Compound; Space group; System; Method; Substitution energy [eV]
wurtzite CdSe; -; substitutional mercury impurity at the cadmium site (HgCd), 1/18 substitution; HSE06; 0.93
FeAl6; No. 63; substitutional gallium impurity at the iron site (GaFe), 1/4 substitution; r2SCAN; 2.58